With r²SCAN, we obtain for a (2 0 1̄)-oriented surface of monoclinic Pd₄GaGe₃ (palladium gallium germanide) in Cm a surface formation energy of 0.99 J/m².